Relaxed structures from a DFT study of these cases:
- MoO2Cl2 adsorbed on a full inhibitor layer of butanethiol (bound by BuSH → C4H9S* + ½ H2; 6.5 per nm²) on bare NiAl(110)
- the reaction MoO2Cl2 → MoO2Cl* + Cl* at a full inhibitor layer of butanethiol (bound by BuSH → C4H9S* + ½ H2; 6.5 per nm²) on bare NiAl(110)
- the reaction [C4H9S]* + MoO2Cl2 → Cl* + [C4H9S]MoO2Cl at a full inhibitor layer of butanethiol (bound by BuSH → C4H9S* + ½ H2; 6.5 per nm²) on bare NiAl(110)
- the reaction MoO2Cl2 → MoOCl2* + O* at a full inhibitor layer of butanethiol (bound by BuSH → C4H9S* + ½ H2; 6.5 per nm²) on bare NiAl(110)
- MoO2Cl2 adsorbed on a full inhibitor layer of butanethiol (bound by BuSH → C4H9S* + ½ H2; 6.5 per nm²), less one molecule per cell, on bare NiAl(110)
- the reaction [C4H9S]* + MoO2Cl2 → Cl* + [C4H9S]MoO2Cl at a full inhibitor layer of butanethiol (bound by BuSH → C4H9S* + ½ H2; 6.5 per nm²), less one molecule per cell, on bare NiAl(110)
- the reaction MoO2Cl2 → MoOCl2* + O* at a full inhibitor layer of butanethiol (bound by BuSH → C4H9S* + ½ H2; 6.5 per nm²), less one molecule per cell, on bare NiAl(110)
- the reaction MoO2Cl2 → MoO2Cl2* (between the inhibitors) at a full inhibitor layer of butanethiol (bound by BuSH → C4H9S* + ½ H2; 6.5 per nm²), less one molecule per cell, on bare NiAl(110)

They can include metastable forms and reference structures, such as a clean host or a free molecule. Learned potentials proposed many of the starting structures, and made any amorphous part.

A slab (Al32C20Cl2H45MoNi32O2S5), relaxed in r2SCAN+rVV10 with the first 32 atoms held:
139
Lattice="11.4299 0 0 -5.7149 8.0822 0 0 0 30" pbc="T T F"
Al 1.429 0 6
Al 4.286 0 6
Al 7.144 0 6
Al 10.001 0 6
Ni 0 2.021 6
Ni 2.857 2.021 6
Ni 5.715 2.021 6
Ni 8.572 2.021 6
Al -1.429 4.041 6
Al 1.429 4.041 6
Al 4.286 4.041 6
Al 7.144 4.041 6
Ni -2.857 6.062 6
Ni 0 6.062 6
Ni 2.857 6.062 6
Ni 5.715 6.062 6
Ni 0 0 8.021
Ni 2.857 0 8.021
Ni 5.715 0 8.021
Ni 8.572 0 8.021
Al -1.429 2.021 8.021
Al 1.429 2.021 8.021
Al 4.286 2.021 8.021
Al 7.144 2.021 8.021
Ni -2.857 4.041 8.021
Ni 0 4.041 8.021
Ni 2.858 4.041 8.021
Ni 5.715 4.041 8.021
Al -4.286 6.062 8.021
Al -1.429 6.062 8.021
Al 1.429 6.062 8.021
Al 4.286 6.062 8.021
Al 10.021 0.01 9.921
Al 1.411 8.078 9.946
Al 1.388 0.001 10.032
Ni 8.596 2.019 10.048
Al 1.419 4.012 9.988
Al 4.289 3.979 10.043
Al -1.446 4.068 10.01
Al 7.171 4.056 10.026
Ni 2.858 5.991 10.032
Al 4.304 0.015 10.054
Ni -0.002 2.031 10.122
Ni 5.775 2.01 10.094
Ni 5.648 6.038 10.086
Ni -2.847 6.125 10.067
Ni 0.031 6.057 10.112
Ni 2.781 1.995 10.197
Ni 2.903 7.888 11.724
Ni 2.802 4.018 11.935
Ni -0.013 4.102 11.897
Ni 5.524 7.968 11.927
Ni 5.776 4.059 11.97
Ni -2.835 4.231 11.979
Ni -2.925 8.033 11.968
Ni 0.158 8.081 12.003
Al 4.348 1.901 12.08
Al 7.236 2.027 12.128
Al -1.492 2.186 12.123
Al 7.08 6.089 12.065
Al -1.392 6.151 12.128
Al 1.466 6.036 12.158
Al 4.29 5.959 12.304
Al 1.268 1.923 12.449
O -0.346 1.328 13.307
O 8.541 2.103 13.399
S 1.392 4.062 13.719
S 4.852 3.278 13.831
Mo 9.335 0.261 13.882
S 2.6 0.692 14.016
S -2.591 5.313 13.996
S 1.221 7.642 13.957
Cl 4.278 6.19 14.732
H 6.738 2.292 15.042
H -4.405 6.964 14.99
H -1.007 3.86 15.075
H -0.842 7.466 15.075
H 0.55 0.458 15.249
C 5.737 2.64 15.303
H 2.593 2.753 15.272
H 8.772 3.318 15.301
C -2.012 4.19 15.348
C -4.219 8.001 15.268
C 1.656 3.288 15.411
C 0.162 7.228 15.432
H 0.841 2.569 15.521
H 0.24 6.145 15.513
H 5.124 1.789 15.602
H 6.432 4.513 16.105
Cl 9.347 0.953 16.213
C 5.755 3.701 16.393
H 2.466 5.024 16.367
H 6.707 0.791 16.548
H 4.762 4.155 16.474
C 2.153 0.016 16.63
C 1.75 4.228 16.581
C -2.055 4.846 16.721
H -1.408 5.727 16.745
H -2.706 7.419 16.674
C 0.47 7.943 16.749
H 2.558 1.02 16.78
H 0.786 4.696 16.776
H -3.068 5.209 16.923
H 5.222 0.137 17.2
H 2.244 6.9 17.354
H 3.163 2.97 17.596
H -0.666 3.435 17.578
H 6.43 6.799 17.564
H 0.34 0.41 17.714
H 7.126 2.646 17.673
C 6.148 3.128 17.75
C 2.196 3.437 17.816
C -1.627 3.89 17.837
C 1.278 7.178 17.782
C -4.545 7.779 17.75
H 9.104 3.054 17.891
H 5.444 2.332 18.017
H 1.494 2.613 17.986
H 0.76 6.255 18.04
H 6.905 4.951 18.649
H 7.829 0.793 18.834
C 6.166 4.175 18.853
H 5.195 4.666 18.945
H 2.96 5.134 18.935
C 1.506 7.993 19.046
C 2.318 4.265 19.088
C -3.88 7.804 19.118
C -1.532 4.572 19.195
H -0.877 5.447 19.163
H -3.041 7.105 19.16
H 2.231 0.717 19.341
H 1.346 4.628 19.425
H 6.273 0.25 19.476
H -2.511 4.91 19.539
H 6.411 3.728 19.819
H 2.024 7.405 19.806
H 2.747 3.667 19.894
H -4.579 7.537 19.913
H -1.139 3.888 19.95

A slab (Al32C20Cl2H45MoNi32O2S5, net moment 2.9 μB), relaxed in r2SCAN+rVV10 with the first 32 atoms held:
139
Lattice="11.4299 0 0 -5.7149 8.0822 0 0 0 30" pbc="T T F"
Al 1.429 0 6
Al 4.286 0 6
Al 7.144 0 6
Al 10.001 0 6
Ni 0 2.021 6
Ni 2.857 2.021 6
Ni 5.715 2.021 6
Ni 8.572 2.021 6
Al -1.429 4.041 6
Al 1.429 4.041 6
Al 4.286 4.041 6
Al 7.144 4.041 6
Ni -2.857 6.062 6
Ni 0 6.062 6
Ni 2.857 6.062 6
Ni 5.715 6.062 6
Ni 0 0 8.021
Ni 2.857 0 8.021
Ni 5.715 0 8.021
Ni 8.572 0 8.021
Al -1.429 2.021 8.021
Al 1.429 2.021 8.021
Al 4.286 2.021 8.021
Al 7.144 2.021 8.021
Ni -2.857 4.041 8.021
Ni 0 4.041 8.021
Ni 2.858 4.041 8.021
Ni 5.715 4.041 8.021
Al -4.286 6.062 8.021
Al -1.429 6.062 8.021
Al 1.429 6.062 8.021
Al 4.286 6.062 8.021
Al 10.044 0.008 9.906
Al 1.409 0.007 10.022
Ni 8.6 1.99 9.985
Al 1.413 4.038 9.988
Al 4.286 4.002 10.037
Ni 2.862 6.014 10.033
Al 1.395 8.08 9.953
Al 4.285 0.026 10.052
Ni 0.009 2.049 10.106
Ni 5.754 2.025 10.077
Al -1.467 4.07 10.054
Al 7.187 4.057 10.056
Ni 5.663 6.048 10.089
Ni -2.848 6.114 10.084
Ni 0.016 6.07 10.111
Ni 2.767 2.026 10.198
Ni 2.938 7.968 11.681
Ni 0.005 4.131 11.909
Ni 2.793 4.071 11.931
Ni 5.581 7.998 11.881
Ni 5.82 0.032 11.997
Al 7.208 2.033 12.048
Ni 5.748 4.101 11.959
Ni -2.922 8.068 11.978
Al 4.328 1.962 12.079
Al -1.474 2.143 12.068
Al 7.087 6.104 12.076
Al -1.407 6.15 12.135
Ni -2.855 4.232 12.16
Al 1.476 6.112 12.155
Al 4.278 6.033 12.309
Al 1.262 1.962 12.484
O -0.337 1.364 13.294
O 8.526 2.31 13.256
S 1.397 4.134 13.723
S 4.849 3.353 13.828
Mo 9.256 0.428 14.046
S 2.615 0.76 14.025
S 1.176 7.727 13.959
S -2.58 5.444 14.079
Cl 4.308 6.31 14.691
H 6.78 2.425 15.014
H -4.411 7.074 15.044
H -1.001 3.961 15.134
H -0.878 7.535 15.103
C 1.514 0.027 15.306
H 0.579 0.584 15.294
C 5.775 2.748 15.289
H 2.609 2.828 15.271
C 1.676 3.369 15.414
H 8.774 3.426 15.364
C -2.004 4.294 15.41
C 0.135 7.307 15.438
H 0.857 2.657 15.543
H 0.226 6.226 15.528
H 5.19 1.883 15.601
H 6.444 4.633 16.087
H 2.504 5.112 16.345
Cl 9.461 1.1 16.366
C 5.781 3.81 16.378
H 6.778 0.853 16.512
H 4.781 4.249 16.462
C 1.785 4.322 16.572
C 2.203 0.13 16.652
H -2.665 7.523 16.682
C 0.481 8.044 16.735
H 2.626 1.131 16.78
H 0.824 4.798 16.766
C -2.045 4.953 16.784
H -1.412 5.845 16.793
H -3.062 5.306 16.986
H 5.251 0.309 17.172
H 2.212 6.966 17.397
H 7.179 2.779 17.648
H 3.203 3.086 17.608
H 6.494 6.943 17.644
C 6.189 3.237 17.73
H -0.621 3.598 17.671
H 0.425 0.558 17.781
C 2.228 3.542 17.815
C 1.237 7.261 17.792
C -4.467 7.92 17.803
C -1.597 4.026 17.916
H 5.504 2.423 17.989
H 1.534 2.711 17.98
H 9.161 3.17 17.978
H 0.692 6.347 18.029
H 6.893 5.072 18.653
C 6.178 4.271 18.845
H 7.768 0.867 18.874
H 5.192 4.731 18.943
H 2.961 5.251 18.941
C 2.324 4.376 19.085
C -3.759 7.958 19.15
C 1.434 8.07 19.065
H -0.904 5.621 19.232
H -2.924 7.254 19.176
H 2.365 0.871 19.347
C -1.536 4.729 19.266
H 1.343 4.732 19.404
H 6.19 0.33 19.468
H -2.527 5.044 19.594
H 6.435 3.819 19.806
H 1.926 7.476 19.837
H 2.744 3.784 19.901
H -1.133 4.064 20.033
H -4.435 7.708 19.97

A slab (Al32C20Cl2H45MoNi32O2S5), relaxed in r2SCAN+rVV10 with the first 32 atoms held:
139
Lattice="11.4299 0 0 -5.7149 8.0822 0 0 0 30" pbc="T T F"
Al 1.429 0 6
Al 4.286 0 6
Al 7.144 0 6
Al 10.001 0 6
Ni 0 2.021 6
Ni 2.857 2.021 6
Ni 5.715 2.021 6
Ni 8.572 2.021 6
Al -1.429 4.041 6
Al 1.429 4.041 6
Al 4.286 4.041 6
Al 7.144 4.041 6
Ni -2.857 6.062 6
Ni 0 6.062 6
Ni 2.857 6.062 6
Ni 5.715 6.062 6
Ni 0 0 8.021
Ni 2.857 0 8.021
Ni 5.715 0 8.021
Ni 8.572 0 8.021
Al -1.429 2.021 8.021
Al 1.429 2.021 8.021
Al 4.286 2.021 8.021
Al 7.144 2.021 8.021
Ni -2.857 4.041 8.021
Ni 0 4.041 8.021
Ni 2.858 4.041 8.021
Ni 5.715 4.041 8.021
Al -4.286 6.062 8.021
Al -1.429 6.062 8.021
Al 1.429 6.062 8.021
Al 4.286 6.062 8.021
Al 10.026 0.017 9.976
Al -1.432 4.048 10.031
Al 1.432 4.045 9.993
Al 4.281 4.012 10.007
Al 7.127 4.055 9.99
Al -4.276 8.067 9.993
Al -1.456 8.058 10.004
Al 1.458 8.079 9.954
Ni 0.005 2.037 10.102
Ni 2.846 2.007 10.121
Ni 5.687 1.999 10.079
Ni 8.601 2.044 10.096
Ni 2.927 6.047 10.083
Ni 5.674 6.039 10.111
Ni -0.032 6.063 10.114
Ni -2.846 6.038 10.159
Ni 0.054 8.04 11.837
Ni 0 0.008 11.917
Ni 0.032 4.009 11.923
Ni 5.703 4.037 11.935
Ni 2.829 4.06 11.934
Ni 2.939 8.037 11.861
Al 7.147 2.078 12.013
Ni 8.499 4.047 11.954
Al 1.486 6.074 12.019
Ni -2.894 8.038 11.977
Al 4.266 1.883 12.109
Al 1.389 1.994 12.144
Al 7.05 6.103 12.122
Al -1.466 2.083 12.205
Al -1.395 6.073 12.358
Al 4.283 6.08 12.387
S 7.196 0.293 13.511
S 4.236 3.601 13.629
S -3.317 5.003 13.891
S 0.158 5.027 13.874
S -1.766 8.014 13.947
O 9.725 1.637 14.041
Mo 10.735 0.162 14.135
O 4.253 6.568 14.164
Cl 1.178 1.891 14.414
H 6.53 3.569 14.953
H -1.015 3.384 15.129
H 2.224 6.839 15.132
C 1.518 7.666 15.217
H 8.2 3.082 15.266
C 7.512 3.928 15.252
H 3.285 2.373 15.421
C 4.117 3.071 15.408
C -0.601 4.349 15.418
H 0.511 7.274 15.35
H -3.259 6.918 15.491
H 5.031 2.509 15.611
H -1.417 5.04 15.613
C -2.613 7.786 15.58
H 2.459 0.562 15.732
H 8.556 1.04 16.112
H 3.03 4.795 16.066
C 7.624 0.517 16.341
H 1.121 3.551 16.432
C 3.892 4.201 16.386
H 4.739 4.891 16.401
H 6.853 1.278 16.493
H 6.731 5.465 16.549
Cl 5.587 7.908 16.469
C 0.279 4.211 16.642
C 7.488 4.676 16.573
H 4.812 0.396 16.692
H -2.985 5.184 16.724
H -1.087 6.734 16.712
C -1.647 7.675 16.743
H 0.689 5.18 16.946
H -1.024 2.685 17.386
H 2.873 7.01 17.373
H 6.314 3.218 17.629
C 2.107 7.756 17.6
H 2.74 2.989 17.736
H 8.038 2.983 17.763
C -0.581 3.616 17.76
C 3.637 3.615 17.776
C 7.26 3.749 17.758
H 1.182 7.21 17.819
H 4.452 2.934 18.044
H -1.413 4.299 17.961
H 2.831 0.669 18.133
H -3.193 7.037 18.106
C -2.388 7.776 18.076
H 9.182 1.002 18.634
H 2.573 5.26 18.697
C 8.25 0.464 18.827
H 0.939 2.583 18.913
C 3.478 4.673 18.857
H 4.321 5.367 18.854
H 7.491 1.191 19.125
C 0.157 3.331 19.058
C 7.262 4.488 19.089
H 6.545 5.312 19.084
H -0.974 6.609 19.238
H 5.052 0.262 19.264
H -3.183 4.915 19.299
C -1.456 7.591 19.265
H 0.622 4.233 19.462
H 2.707 7.878 19.674
H -0.531 2.945 19.814
H 3.411 4.221 19.849
H 7.007 3.823 19.916
H -1.993 7.672 20.212

A slab (Al32C20Cl2H45MoNi32O2S5), relaxed in r2SCAN+rVV10 with the first 32 atoms held:
139
Lattice="11.4299 0 0 -5.7149 8.0822 0 0 0 30" pbc="T T F"
Al 1.429 0 6
Al 4.286 0 6
Al 7.144 0 6
Al 10.001 0 6
Ni 0 2.021 6
Ni 2.857 2.021 6
Ni 5.715 2.021 6
Ni 8.572 2.021 6
Al -1.429 4.041 6
Al 1.429 4.041 6
Al 4.286 4.041 6
Al 7.144 4.041 6
Ni -2.857 6.062 6
Ni 0 6.062 6
Ni 2.857 6.062 6
Ni 5.715 6.062 6
Ni 0 0 8.021
Ni 2.857 0 8.021
Ni 5.715 0 8.021
Ni 8.572 0 8.021
Al -1.429 2.021 8.021
Al 1.429 2.021 8.021
Al 4.286 2.021 8.021
Al 7.144 2.021 8.021
Ni -2.857 4.041 8.021
Ni 0 4.041 8.021
Ni 2.858 4.041 8.021
Ni 5.715 4.041 8.021
Al -4.286 6.062 8.021
Al -1.429 6.062 8.021
Al 1.429 6.062 8.021
Al 4.286 6.062 8.021
Al 4.295 8.078 9.948
Al -1.429 4.034 9.996
Al 1.408 4.012 9.985
Al 4.293 3.972 10.031
Al 7.163 4.031 10.009
Ni 2.865 5.991 10.014
Al -4.292 8.067 10.01
Al 1.401 8.071 9.978
Al 4.295 0.011 10.07
Ni 0.004 2.016 10.065
Ni 5.753 1.995 10.095
Ni 8.615 2.014 10.101
Ni 5.675 6.034 10.052
Ni -2.822 6.082 10.066
Ni -0.005 6.059 10.102
Ni 2.773 1.982 10.203
Ni 2.859 7.868 11.758
Ni 5.643 7.937 11.849
Ni 2.797 3.964 11.901
Ni -2.812 4.1 11.935
Ni -0.034 4.072 11.889
Ni 5.785 4.038 11.971
Al 7.112 6.048 12.003
Ni -2.906 8.029 11.996
Al 4.341 1.973 12.121
Al 7.204 2.004 12.099
Al 1.465 6.027 12.086
Ni 0.092 8.005 12.119
Al 4.29 5.954 12.157
Al -1.431 6.095 12.16
Al 9.826 1.975 12.268
Al 1.345 1.933 12.44
O -0.212 1.364 13.147
O 8.364 1.992 13.623
S 1.453 4.191 13.675
S 4.898 3.438 13.912
S -2.494 5.005 13.978
Mo 8.055 0.162 14.101
S 2.573 0.65 14.085
S 5.814 0.085 14.3
Cl 4.051 6.522 14.409
H -1.252 3.081 14.796
H -4.451 6.878 14.925
H 0.368 0.323 14.955
H 6.875 2.769 15.186
H 2.722 2.939 15.238
C -1.463 4.072 15.195
C -4.392 7.936 15.185
H -0.53 4.623 15.262
C 5.857 3.051 15.441
C 1.817 3.523 15.393
H -1.476 6.839 15.491
H 0.987 2.843 15.593
H 5.345 2.179 15.838
C -0.497 7.226 15.78
H 0.2 6.401 15.9
H 6.572 4.929 16.223
H 2.778 5.26 16.225
Cl 8.566 0.424 16.44
H 8.447 3.29 16.471
C -2.133 3.968 16.55
C 5.831 4.164 16.477
C 2.013 4.532 16.497
H 4.86 4.666 16.488
C 1.698 0.041 16.646
H 1.1 5.095 16.695
H 2.083 1.054 16.805
H 4.348 0.732 16.929
H -2.52 4.946 16.863
H -3.204 7.44 16.913
C 5.163 0.009 17.023
H 6.094 0.57 17.124
H -0.67 2.54 17.187
H -0.305 0.48 17.287
H 5.835 6.886 17.433
H 3.34 3.245 17.588
C -1.151 3.436 17.592
C -5.203 7.897 17.577
H -0.361 4.176 17.743
H 6.973 2.887 17.787
C 2.424 3.812 17.781
C 6.12 3.568 17.858
H 1.66 3.074 18.048
H 5.274 2.937 18.153
H -1.638 6.624 18.194
C -0.749 7.259 18.288
H 0.104 6.582 18.399
H 3.295 5.601 18.64
H 7.246 5.226 18.671
H 8.893 2.319 18.828
C -1.782 3.101 18.935
C 6.385 4.607 18.934
C 2.637 4.781 18.936
C 0.872 0.042 19.038
H 5.532 5.274 19.065
H 1.203 1.072 19.202
H 1.689 5.223 19.253
H 3.998 0.749 19.423
H -2.259 3.977 19.378
H -4.03 7.467 19.359
C 4.845 0.064 19.519
H 5.747 0.666 19.65
H -1.028 2.74 19.638
H 5.734 7.943 19.694
H 3.077 4.283 19.802
H 6.594 4.136 19.897
H -1.018 7.558 20.427

A slab (Al32C20Cl2H45MoNi32O2S5), relaxed in r2SCAN+rVV10 with the first 32 atoms held:
139
Lattice="11.4299 0 0 -5.7149 8.0822 0 0 0 30" pbc="T T F"
Al 1.429 0 6
Al 4.286 0 6
Al 7.144 0 6
Al 10.001 0 6
Ni 0 2.021 6
Ni 2.857 2.021 6
Ni 5.715 2.021 6
Ni 8.572 2.021 6
Al -1.429 4.041 6
Al 1.429 4.041 6
Al 4.286 4.041 6
Al 7.144 4.041 6
Ni -2.857 6.062 6
Ni 0 6.062 6
Ni 2.857 6.062 6
Ni 5.715 6.062 6
Ni 0 0 8.021
Ni 2.857 0 8.021
Ni 5.715 0 8.021
Ni 8.572 0 8.021
Al -1.429 2.021 8.021
Al 1.429 2.021 8.021
Al 4.286 2.021 8.021
Al 7.144 2.021 8.021
Ni -2.857 4.041 8.021
Ni 0 4.041 8.021
Ni 2.858 4.041 8.021
Ni 5.715 4.041 8.021
Al -4.286 6.062 8.021
Al -1.429 6.062 8.021
Al 1.429 6.062 8.021
Al 4.286 6.062 8.021
Al 10.006 0.009 9.931
Al -1.435 4.044 9.979
Al 1.411 4.016 10.003
Al 4.299 3.978 10.012
Al 7.16 4.042 10.009
Ni 2.866 5.989 10.01
Al -4.299 8.077 10.016
Al 1.402 8.08 9.983
Al 4.31 0.017 10.077
Ni 0.004 2.025 10.08
Ni 5.757 2.001 10.093
Ni 8.61 2.023 10.13
Ni 5.669 6.044 10.061
Ni -2.828 6.107 10.076
Ni 0.013 6.066 10.11
Ni 2.781 1.987 10.185
Ni 2.871 7.887 11.749
Ni 5.601 7.939 11.845
Ni 2.874 3.946 11.895
Ni -2.807 4.133 11.912
Ni -0.086 4.093 11.879
Ni 5.747 4.065 11.954
Al 7.102 6.067 12.034
Ni -2.908 8.057 11.992
Al 4.354 1.931 12.121
Al 7.161 2.038 12.133
Al 1.497 6.021 12.104
Al 4.274 5.975 12.2
Al -1.404 6.154 12.153
Ni 0.159 8.045 12.163
Al 9.781 2.017 12.332
Al 1.252 1.961 12.422
O -0.271 1.322 13.163
O 8.305 1.933 13.598
S 1.444 4.16 13.598
S 5.074 3.333 13.926
S -2.531 5.107 13.914
S 2.503 0.803 14.02
Mo 8.096 0.047 14.082
S 0.24 7.436 14.381
Cl 3.974 6.331 14.509
H -5.19 7.648 14.591
H -0.747 3.943 15.038
C -4.273 7.87 15.133
H 6.98 4.009 15.184
H 9.12 3.155 15.277
H 2.872 3.441 15.324
C -1.795 4.114 15.285
H -3.725 6.938 15.288
C 6.214 3.26 15.389
C 1.826 3.742 15.38
H 4.758 1.137 15.511
H 6.699 2.287 15.465
H 1.217 2.858 15.558
H -1.648 7.626 15.749
C 4.997 0.113 15.787
H 2.176 5.692 16.24
Cl 8.89 0.657 16.29
H 0.365 1.227 16.308
C 1.596 4.79 16.441
C 1.144 0.471 16.455
H 4.922 4.577 16.483
H 0.547 5.086 16.469
C 5.404 3.603 16.625
C -1.982 4.834 16.607
H -1.355 5.729 16.647
H 4.596 2.874 16.738
H -3.014 5.194 16.676
H 2.037 0.983 16.833
H 5.501 7.02 17.107
C 5.635 0.003 17.158
H 6.49 0.674 17.232
H 0.32 7.081 17.319
C -5.062 7.559 17.505
H 9.114 3.046 17.748
H -0.652 3.565 17.726
H 3.05 3.874 17.724
H -4.279 6.813 17.689
C -1.68 3.934 17.801
C 2.019 4.221 17.798
H 7.043 4.362 17.767
C 6.241 3.635 17.898
H 4.15 1.293 18.049
H 6.731 2.667 18.045
H 1.419 3.336 18.038
H -1.918 7.671 18.211
C 4.613 0.32 18.251
H -0.531 0.885 18.638
H 2.485 6.148 18.675
C 0.278 0.169 18.807
C 1.916 5.246 18.918
H 4.958 4.99 19
C 5.432 4.014 19.132
C -1.88 4.651 19.13
H 0.879 5.542 19.08
H 1.132 0.714 19.22
H -1.268 5.554 19.189
H 4.643 3.286 19.335
H -2.92 4.959 19.261
C 5.233 0.334 19.642
H 5.656 7.537 19.562
H 6.028 1.081 19.707
H 2.297 4.845 19.859
H -0.039 7.449 19.888
H -1.613 4.011 19.973
H 6.068 4.067 20.018
H 4.49 0.566 20.407

A slab (Al32C20H45Ni32S5), relaxed in r2SCAN+rVV10 with the first 32 atoms held:
134
Lattice="11.4299 0 0 -5.7149 8.0822 0 0 0 27.5" pbc="T T F"
Al 1.429 0 6
Al 4.286 0 6
Al 7.144 0 6
Al 10.001 0 6
Ni 0 2.021 6
Ni 2.857 2.021 6
Ni 5.715 2.021 6
Ni 8.572 2.021 6
Al -1.429 4.041 6
Al 1.429 4.041 6
Al 4.286 4.041 6
Al 7.144 4.041 6
Ni -2.857 6.062 6
Ni 0 6.062 6
Ni 2.857 6.062 6
Ni 5.715 6.062 6
Ni 0 0 8.021
Ni 2.857 0 8.021
Ni 5.715 0 8.021
Ni 8.572 0 8.021
Al -1.429 2.021 8.021
Al 1.429 2.021 8.021
Al 4.286 2.021 8.021
Al 7.144 2.021 8.021
Ni -2.857 4.041 8.021
Ni 0 4.041 8.021
Ni 2.858 4.041 8.021
Ni 5.715 4.041 8.021
Al -4.286 6.062 8.021
Al -1.429 6.062 8.021
Al 1.429 6.062 8.021
Al 4.286 6.062 8.021
Al 1.433 0.011 10.012
Al 7.159 0.041 10.014
Al 9.997 0.029 9.954
Al 4.296 4.042 10.012
Al -1.441 4.08 10.033
Al 1.404 4.075 9.993
Ni 5.669 6.066 10.029
Al 4.299 0.042 10.057
Ni -0.014 2.042 10.051
Ni 2.795 2.041 10.064
Ni 5.785 2.058 10.081
Ni 8.571 2.066 10.077
Al 7.158 4.085 10.055
Ni -2.824 6.113 10.092
Ni 0.024 6.101 10.122
Ni 2.882 6.067 10.072
Ni 8.69 0.007 11.883
Ni 2.828 3.987 11.888
Ni 5.638 8.068 11.865
Ni 2.79 0.035 12.039
Ni 5.807 0.054 12.029
Al 4.287 2.015 11.968
Ni -0.039 4.009 11.953
Ni 5.689 4.006 12.009
Ni -2.836 4.097 12.045
Al 7.102 6.088 12.002
Al 1.33 2.022 12.126
Al 9.985 2.023 12.11
Al -1.37 6.183 12.115
Al 1.501 6.202 12.087
Al 7.197 2.1 12.223
Al 4.323 6.098 12.232
S 1.433 4.466 13.574
S -2.541 5.3 13.927
S 6.74 0.589 14.033
S 2.23 1.026 14.009
S 4.794 4.436 14
H -5.415 7.736 14.535
H 4.582 0.127 14.912
H 4.851 1.865 14.881
H -0.979 3.747 14.879
C 1.132 0.062 15.118
C 5.307 0.907 15.149
H 6.673 3.643 15.235
C -1.898 4.201 15.252
H 6.651 5.41 15.257
H 8.791 3.405 15.368
H 2.571 3.551 15.439
C 1.713 4.223 15.385
C 6.034 4.521 15.368
H -3.958 7.313 15.46
H 0.832 3.695 15.75
H 2.858 5.993 15.785
H 1.134 6.214 15.948
H -0.143 1.571 15.969
C 1.945 5.508 16.148
C 0.65 0.888 16.298
H -0.874 5.679 16.439
C -1.719 4.987 16.539
C 5.671 0.858 16.618
H 1.47 1.509 16.676
H 4.645 3.642 16.747
C 5.324 4.5 16.706
H -2.603 5.616 16.695
H 4.697 5.391 16.79
H 0.519 8.026 16.825
H 6.335 1.69 16.877
H 5.054 7.441 17.032
H 3.779 0.039 17.226
H 3.834 1.785 17.265
C -5.572 8.074 17.422
C 4.42 0.888 17.496
H -0.619 3.493 17.63
C 2.042 5.205 17.644
H -4.762 7.396 17.715
H -2.353 3.369 17.791
C -1.528 4.089 17.753
H 2.816 4.449 17.805
H 7.045 5.217 17.779
H 6.807 3.489 17.897
C 6.277 4.447 17.896
H 1.106 4.746 17.975
H 3.253 6.927 18.167
H 10.196 1.348 18.41
H 1.535 7.161 18.443
C 2.34 6.428 18.499
C -0.347 0.757 18.643
C 4.736 0.844 18.984
H 0.424 1.442 19.009
H -0.65 5.593 19.047
C -1.47 4.871 19.057
C 5.56 4.649 19.224
H -2.395 5.431 19.217
H 5.409 1.657 19.268
H 5.107 5.641 19.271
H -0.489 7.988 19.255
H 4.759 3.917 19.357
H 10.825 0.081 19.461
H 2.47 6.157 19.549
H 3.832 0.93 19.591
H -1.324 4.212 19.916
H 6.245 4.551 20.07
